Relaxed structures from a DFT study of Ta on Si's site at the Lomer edge dislocation in Si (Fd-3m)

They can include metastable forms and reference structures, such as a clean host or a free molecule. Learned potentials proposed many of the starting structures, and made any amorphous part.

The defect in the dipole's cell (Si559Ta, net moment 1 μB), relaxed in r2SCAN:
560
Lattice="19.118 -19.3038 -1.9265 19.1181 19.3038 1.9234 0 0 15.3992" pbc="T T T"
Si 19.203 -17.247 0
Si 21.218 -15.866 -0.001
Si 17.402 -15.829 0.004
Si 15.893 -11.679 -0.001
Si 19.629 -11.737 -0.001
Si 23.465 -11.738 -0.001
Si 12.126 -11.555 -0.001
Si 25.444 -10.379 0
Si 10.194 -10.29 -0.001
Si 14.049 -10.292 -0.001
Si 17.782 -10.319 -0.001
Si 21.551 -10.345 -0.002
Si 8.273 -6.472 -0.001
Si 12.114 -6.472 -0.001
Si 15.823 -6.31 -0.001
Si 19.525 -6.195 -0.001
Si 23.39 -6.168 -0.002
Si 27.317 -6.08 0.004
Si 31.308 -6.081 0.005
Si 10.193 -5.238 -0.001
Si 6.491 -5.023 -0.001
Si 13.896 -5.023 -0.001
Si 17.574 -4.815 -0.002
Si 21.387 -4.807 -0.002
Si 25.278 -4.739 -0.005
Si 29.312 -4.689 -0.012
Si 33.346 -4.739 -0.005
Si 9.003 -1.245 -0.001
Si 11.384 -1.246 0
Si 5.414 -0.765 0
Si 14.972 -0.765 -0.001
Si 1.548 -0.707 0.001
Si 18.84 -0.707 -0.001
Si 22.706 -0.66 -0.001
Si 35.919 -0.66 -0.002
Si 26.592 -0.501 0.002
Si 32.033 -0.5 0.001
Si 18.85 -18.592 1.923
Si 17.585 -14.478 1.928
Si 21.395 -14.497 1.924
Si 19.535 -13.102 1.925
Si 23.395 -13.138 1.925
Si 15.825 -12.992 1.924
Si 10.194 -9.01 1.924
Si 14.049 -9.008 1.924
Si 17.781 -8.984 1.924
Si 21.549 -8.955 1.923
Si 25.438 -8.949 1.928
Si 29.312 -8.935 1.923
Si 8.262 -7.746 1.924
Si 12.125 -7.746 1.924
Si 15.892 -7.622 1.924
Si 19.624 -7.562 1.924
Si 23.466 -7.57 1.924
Si 27.362 -7.507 1.932
Si 10.193 -3.993 1.924
Si 6.583 -3.722 1.924
Si 13.804 -3.722 1.924
Si 17.386 -3.459 1.923
Si 21.211 -3.435 1.922
Si 25.157 -3.34 1.919
Si 33.467 -3.341 1.919
Si 29.312 -3.076 1.866
Si 8.505 -2.478 1.924
Si 11.882 -2.478 1.924
Si 4.987 -2.098 1.925
Si 15.399 -2.098 1.923
Si 19.194 -2.052 1.923
Si 23.05 -2.017 1.921
Si 35.573 -2.017 1.92
Si 27.037 -1.876 1.902
Si 31.588 -1.876 1.902
Si 7.94 1.894 1.925
Si 12.447 1.894 1.925
Si 3.94 2.021 1.925
Si 16.448 2.022 1.925
Si 20.303 2.057 1.925
Si 24.085 2.118 1.935
Si 34.54 2.119 1.934
Si 27.626 2.48 1.918
Si 30.999 2.48 1.919
Si 10.193 3.108 1.925
Si 6.045 3.342 1.925
Si 14.342 3.341 1.925
Si 18.287 3.438 1.925
Si 22.104 3.474 1.929
Si 25.701 3.724 1.922
Si 32.923 3.724 1.922
Si 29.312 3.997 1.923
Si 8.256 7.477 1.925
Si 12.132 7.477 1.925
Si 16.041 7.564 1.926
Si 19.878 7.566 1.925
Si 23.613 7.624 1.923
Si 27.38 7.749 1.923
Si 10.194 8.917 1.926
Si 14.062 8.925 1.927
Si 17.954 8.957 1.925
Si 21.724 8.985 1.924
Si 25.456 9.011 1.923
Si 23.682 12.994 1.923
Si 16.116 13.135 1.925
Si 19.98 13.108 1.924
Si 18.118 14.497 1.924
Si 21.931 14.488 1.924
Si 19.198 -17.249 3.848
Si 21.215 -15.868 3.847
Si 17.392 -15.839 3.848
Si 15.892 -11.679 3.849
Si 19.63 -11.735 3.849
Si 12.125 -11.554 3.849
Si 10.194 -10.29 3.849
Si 14.049 -10.292 3.849
Si 17.782 -10.319 3.849
Si 21.552 -10.344 3.849
Si 8.273 -6.472 3.849
Si 12.114 -6.471 3.849
Si 15.825 -6.309 3.849
Si 19.529 -6.194 3.848
Si 23.396 -6.165 3.847
Si 27.349 -6.032 3.839
Si 31.276 -6.033 3.839
Si 10.193 -5.238 3.849
Si 6.49 -5.023 3.849
Si 13.897 -5.023 3.849
Si 17.577 -4.815 3.848
Si 21.393 -4.805 3.847
Si 25.286 -4.736 3.845
Si 33.338 -4.737 3.845
Si 29.312 -4.564 3.819
Si 9.003 -1.245 3.849
Si 11.384 -1.246 3.849
Si 5.411 -0.766 3.85
Si 14.975 -0.765 3.848
Si 1.541 -0.709 3.85
Si 18.847 -0.709 3.849
Si 22.72 -0.666 3.848
Si 35.904 -0.665 3.846
Si 26.661 -0.541 3.843
Si 31.964 -0.541 3.842
Si 7.545 0.544 3.849
Si 12.841 0.544 3.849
Si 3.604 0.667 3.85
Si 16.783 0.668 3.849
Si 20.656 0.711 3.848
Si 24.524 0.771 3.848
Si 34.101 0.772 3.846
Si 28.121 1.247 3.845
Si 30.503 1.247 3.846
Si 6.169 4.739 3.85
Si 25.609 5.025 3.847
Si 33.015 5.025 3.847
Si 29.312 5.24 3.848
Si 23.68 6.312 3.848
Si 27.392 6.475 3.848
Si 31.233 6.475 3.848
Si 17.957 10.348 3.849
Si 21.725 10.32 3.849
Si 25.457 10.295 3.848
Si 16.04 11.733 3.85
Si 19.88 11.741 3.849
Si 23.613 11.682 3.848
Si 22.119 15.844 3.848
Si 18.294 15.869 3.848
Si 20.311 17.252 3.848
Si 23.466 -11.737 3.85
Si 25.445 -10.376 3.853
Si 10.194 4.569 3.85
Si 14.218 4.738 3.85
Si 18.111 4.807 3.85
Si 21.922 4.825 3.853
Si 8.231 6.032 3.851
Si 12.156 6.032 3.851
Si 16.11 6.165 3.851
Si 19.971 6.201 3.851
Si 14.069 10.354 3.855
Si 12.145 11.796 3.86
Si 18.85 -18.592 5.773
Si 17.584 -14.479 5.769
Si 21.393 -14.498 5.772
Si 19.534 -13.103 5.771
Si 23.393 -13.141 5.772
Si 15.825 -12.992 5.773
Si 10.194 -9.01 5.774
Si 14.049 -9.008 5.773
Si 17.782 -8.983 5.773
Si 21.552 -8.953 5.773
Si 25.45 -8.93 5.772
Si 29.312 -8.925 5.772
Si 8.261 -7.746 5.774
Si 12.125 -7.746 5.774
Si 15.893 -7.622 5.773
Si 19.626 -7.561 5.773
Si 23.469 -7.566 5.772
Si 27.38 -7.475 5.772
Si 10.193 -3.993 5.774
Si 6.583 -3.722 5.774
Si 13.805 -3.722 5.774
Si 17.388 -3.459 5.773
Si 21.215 -3.435 5.773
Si 25.163 -3.34 5.772
Si 33.462 -3.341 5.772
Si 29.313 -3.101 5.772
Si 8.505 -2.478 5.774
Si 11.882 -2.479 5.774
Si 4.986 -2.099 5.774
Si 15.401 -2.098 5.773
Si 19.197 -2.053 5.773
Si 23.055 -2.019 5.773
Si 35.569 -2.019 5.772
Si 27.053 -1.888 5.772
Si 31.571 -1.888 5.772
Si 7.939 1.893 5.774
Si 12.448 1.893 5.774
Si 3.938 2.02 5.774
Si 16.45 2.021 5.774
Si 20.308 2.054 5.773
Si 24.102 2.103 5.773
Si 34.522 2.103 5.771
Si 27.623 2.479 5.772
Si 31.001 2.478 5.773
Si 10.193 3.108 5.774
Si 6.044 3.34 5.774
Si 14.343 3.34 5.774
Si 18.291 3.435 5.773
Si 22.114 3.464 5.773
Si 25.701 3.724 5.772
Si 32.922 3.724 5.772
Si 29.312 3.993 5.772
Si 8.257 7.481 5.775
Si 12.131 7.48 5.776
Si 16.04 7.566 5.778
Si 19.876 7.568 5.774
Si 23.614 7.624 5.773
Si 27.38 7.75 5.773
Si 10.194 8.924 5.776
Si 14.061 8.927 5.78
Si 17.953 8.959 5.775
Si 21.724 8.985 5.773
Si 25.456 9.012 5.773
Si 23.68 12.994 5.773
Si 16.111 13.138 5.773
Si 19.976 13.109 5.773
Si 18.113 14.499 5.773
Si 21.928 14.488 5.773
Si 19.202 -17.247 7.696
Si 21.217 -15.867 7.697
Si 17.401 -15.83 7.692
Si 15.892 -11.68 7.698
Si 19.629 -11.738 7.696
Si 23.465 -11.737 7.694
Si 12.126 -11.555 7.698
Si 25.445 -10.376 7.691
Si 10.194 -10.291 7.698
Si 14.049 -10.292 7.698
Si 17.782 -10.319 7.697
Si 21.551 -10.345 7.696
Si 8.273 -6.472 7.699
Si 12.114 -6.471 7.698
Si 15.825 -6.31 7.698
Si 19.529 -6.194 7.698
Si 23.396 -6.165 7.698
Si 27.349 -6.032 7.706
Si 31.276 -6.033 7.706
Si 10.193 -5.238 7.699
Si 6.49 -5.023 7.699
Si 13.897 -5.023 7.698
Si 17.577 -4.815 7.698
Si 21.393 -4.806 7.698
Si 25.286 -4.736 7.7
Si 33.338 -4.737 7.7
Si 29.312 -4.564 7.724
Si 9.003 -1.245 7.698
Si 11.384 -1.246 7.699
Si 5.411 -0.766 7.699
Si 14.975 -0.765 7.698
Si 1.54 -0.709 7.699
Si 18.847 -0.709 7.698
Si 22.72 -0.666 7.698
Si 35.904 -0.665 7.697
Si 26.661 -0.541 7.702
Si 31.964 -0.54 7.702
Si 7.545 0.543 7.699
Si 12.841 0.543 7.699
Si 3.604 0.667 7.699
Si 16.783 0.668 7.698
Si 20.656 0.711 7.698
Si 24.524 0.772 7.698
Si 34.1 0.772 7.697
Si 28.12 1.247 7.699
Si 30.503 1.247 7.7
Si 10.194 4.569 7.699
Si 6.169 4.738 7.698
Si 14.218 4.738 7.699
Si 18.113 4.805 7.698
Si 21.922 4.825 7.693
Si 25.609 5.025 7.698
Si 33.014 5.025 7.697
Si 29.312 5.24 7.696
Si 8.232 6.032 7.699
Si 12.155 6.032 7.699
Si 16.112 6.161 7.699
Si 19.971 6.201 7.696
Si 23.681 6.311 7.697
Si 27.391 6.474 7.697
Si 31.232 6.475 7.696
Si 17.954 10.35 7.699
Si 21.723 10.321 7.698
Si 25.456 10.295 7.698
Si 14.056 10.373 7.699
Si 16.037 11.737 7.699
Si 19.878 11.742 7.698
Si 23.613 11.682 7.698
Si 12.126 11.829 7.699
Si 22.117 15.844 7.698
Si 18.291 15.869 7.698
Si 20.308 17.251 7.698
Si 18.859 -18.59 9.622
Si 17.585 -14.478 9.621
Si 21.395 -14.496 9.621
Si 19.535 -13.103 9.621
Si 23.395 -13.138 9.62
Si 15.826 -12.992 9.623
Si 10.194 -9.011 9.623
Si 14.049 -9.009 9.623
Si 17.781 -8.984 9.622
Si 21.548 -8.956 9.621
Si 25.437 -8.949 9.616
Si 29.312 -8.935 9.622
Si 8.262 -7.747 9.624
Si 12.125 -7.746 9.623
Si 15.892 -7.622 9.623
Si 19.624 -7.562 9.622
Si 23.466 -7.571 9.621
Si 27.361 -7.508 9.612
Si 10.193 -3.993 9.624
Si 6.583 -3.722 9.624
Si 13.804 -3.722 9.623
Si 17.386 -3.459 9.622
Si 21.211 -3.435 9.623
Si 25.157 -3.34 9.625
Si 33.467 -3.341 9.626
Si 8.505 -2.478 9.623
Si 11.882 -2.479 9.624
Si 4.987 -2.099 9.624
Si 15.399 -2.098 9.623
Si 19.194 -2.052 9.623
Si 23.05 -2.017 9.625
Si 35.573 -2.017 9.624
Si 27.037 -1.875 9.642
Si 31.588 -1.876 9.642
Si 7.94 1.894 9.623
Si 12.447 1.893 9.623
Si 3.94 2.021 9.623
Si 16.448 2.021 9.622
Si 20.304 2.056 9.622
Si 24.085 2.119 9.611
Si 34.539 2.119 9.61
Si 27.625 2.48 9.626
Si 30.998 2.48 9.626
Si 10.193 3.108 9.623
Si 6.045 3.341 9.623
Si 14.342 3.34 9.623
Si 18.288 3.436 9.623
Si 22.104 3.474 9.617
Si 25.701 3.724 9.623
Si 32.923 3.724 9.622
Si 29.312 3.997 9.622
Si 8.256 7.48 9.622
Si 12.131 7.48 9.622
Si 16.04 7.566 9.62
Si 19.877 7.566 9.622
Si 23.613 7.624 9.622
Si 27.38 7.749 9.622
Si 10.194 8.923 9.621
Si 14.061 8.928 9.617
Si 17.954 8.958 9.622
Si 21.724 8.985 9.622
Si 25.456 9.011 9.622
Si 23.68 12.994 9.622
Si 16.111 13.138 9.625
Si 19.976 13.109 9.623
Si 18.113 14.499 9.624
Si 21.928 14.488 9.623
Si 29.313 -3.076 9.678
Si 19.204 -17.246 11.548
Si 21.219 -15.866 11.547
Si 17.402 -15.83 11.547
Si 15.893 -11.679 11.548
Si 19.629 -11.738 11.547
Si 23.465 -11.739 11.546
Si 12.126 -11.555 11.548
Si 25.444 -10.379 11.544
Si 10.194 -10.291 11.548
Si 14.049 -10.292 11.548
Si 17.782 -10.319 11.548
Si 21.551 -10.345 11.547
Si 8.273 -6.472 11.549
Si 12.114 -6.472 11.548
Si 15.823 -6.31 11.548
Si 19.525 -6.196 11.547
Si 23.39 -6.169 11.546
Si 27.317 -6.079 11.54
Si 31.307 -6.08 11.541
Si 10.193 -5.238 11.549
Si 6.491 -5.023 11.549
Si 13.896 -5.023 11.548
Si 17.574 -4.815 11.547
Si 21.387 -4.807 11.547
Si 25.278 -4.739 11.55
Si 33.346 -4.74 11.55
Si 9.003 -1.246 11.548
Si 11.384 -1.246 11.549
Si 5.414 -0.766 11.549
Si 14.972 -0.765 11.547
Si 1.548 -0.708 11.548
Si 18.84 -0.708 11.547
Si 22.706 -0.661 11.547
Si 35.918 -0.66 11.545
Si 26.592 -0.5 11.543
Si 32.032 -0.5 11.543
Si 7.547 0.544 11.548
Si 12.839 0.544 11.548
Si 3.609 0.669 11.549
Si 16.778 0.669 11.547
Si 20.647 0.714 11.548
Si 24.49 0.8 11.535
Si 34.134 0.8 11.534
Si 28.115 1.24 11.55
Si 10.194 4.569 11.547
Si 6.169 4.739 11.547
Si 14.218 4.738 11.548
Si 18.111 4.807 11.547
Si 21.922 4.825 11.546
Si 25.608 5.026 11.547
Si 33.016 5.025 11.547
Si 29.312 5.243 11.546
Si 8.231 6.032 11.547
Si 12.156 6.032 11.547
Si 16.11 6.165 11.546
Si 19.971 6.201 11.547
Si 23.68 6.312 11.547
Si 27.391 6.475 11.547
Si 31.233 6.475 11.546
Si 17.957 10.347 11.548
Si 21.725 10.32 11.547
Si 25.457 10.294 11.547
Si 14.069 10.354 11.543
Si 16.04 11.732 11.548
Si 19.88 11.741 11.547
Si 23.613 11.681 11.547
Si 12.144 11.796 11.539
Si 22.119 15.844 11.548
Si 18.294 15.869 11.549
Si 20.311 17.252 11.548
Si 29.312 -4.687 11.557
Si 30.508 1.24 11.55
Si 18.859 -18.589 13.473
Si 17.585 -14.478 13.474
Si 21.395 -14.497 13.473
Si 19.535 -13.103 13.473
Si 23.395 -13.139 13.472
Si 15.826 -12.991 13.473
Si 10.194 -9.011 13.473
Si 14.049 -9.009 13.473
Si 17.781 -8.984 13.473
Si 21.549 -8.955 13.472
Si 25.438 -8.95 13.472
Si 29.312 -8.942 13.472
Si 8.262 -7.747 13.474
Si 12.125 -7.746 13.473
Si 15.892 -7.622 13.473
Si 19.625 -7.562 13.472
Si 23.466 -7.57 13.472
Si 27.365 -7.512 13.472
Si 10.193 -3.993 13.473
Si 6.586 -3.723 13.474
Si 13.802 -3.723 13.473
Si 17.378 -3.46 13.472
Si 21.191 -3.437 13.472
Si 25.106 -3.338 13.472
Si 33.518 -3.338 13.472
Ta 29.313 -3.002 13.473
Si 8.506 -2.478 13.473
Si 11.881 -2.478 13.474
Si 4.992 -2.098 13.474
Si 15.395 -2.097 13.473
Si 19.182 -2.051 13.473
Si 23.02 -2.018 13.473
Si 35.604 -2.018 13.471
Si 26.937 -1.83 13.472
Si 31.688 -1.829 13.472
Si 7.94 1.894 13.473
Si 12.447 1.894 13.473
Si 3.941 2.022 13.474
Si 16.447 2.022 13.473
Si 20.302 2.058 13.473
Si 24.086 2.119 13.472
Si 34.539 2.119 13.471
Si 27.626 2.482 13.472
Si 30.998 2.482 13.472
Si 10.193 3.109 13.473
Si 6.045 3.342 13.473
Si 14.341 3.341 13.473
Si 18.286 3.438 13.473
Si 22.105 3.474 13.473
Si 25.7 3.724 13.472
Si 32.923 3.724 13.472
Si 29.312 3.999 13.472
Si 8.255 7.477 13.472
Si 12.132 7.477 13.473
Si 16.04 7.564 13.472
Si 19.877 7.566 13.473
Si 23.613 7.624 13.472
Si 27.38 7.749 13.472
Si 10.194 8.917 13.472
Si 14.062 8.925 13.471
Si 17.954 8.957 13.473
Si 21.723 8.985 13.472
Si 25.456 9.011 13.472
Si 23.682 12.993 13.472
Si 16.117 13.135 13.473
Si 19.98 13.108 13.472
Si 18.118 14.497 13.473
Si 21.931 14.488 13.473
Si 7.548 0.544 15.399
Si 12.839 0.544 15.398
Si 3.609 0.669 15.399
Si 16.778 0.669 15.398
Si 20.646 0.714 15.398
Si 24.491 0.8 15.41
Si 34.134 0.801 15.409
Si 28.115 1.24 15.394
Si 30.509 1.24 15.394
Si 10.194 4.569 15.399
Si 6.169 4.738 15.398
Si 14.218 4.738 15.399
Si 18.111 4.807 15.398
Si 21.922 4.825 15.4
Si 25.608 5.026 15.397
Si 33.016 5.025 15.396
Si 29.312 5.243 15.397
Si 8.231 6.031 15.399
Si 12.156 6.031 15.399
Si 16.11 6.164 15.399
Si 19.971 6.2 15.399
Si 23.68 6.312 15.397
Si 27.391 6.475 15.398
Si 31.233 6.476 15.397
Si 17.957 10.347 15.399
Si 21.724 10.32 15.398
Si 25.457 10.294 15.398
Si 14.068 10.354 15.399
Si 16.04 11.733 15.399
Si 19.88 11.741 15.398
Si 23.613 11.682 15.397
Si 12.141 11.792 15.399
Si 22.127 15.843 15.398
Si 18.315 15.867 15.398
Si 20.323 17.253 15.398
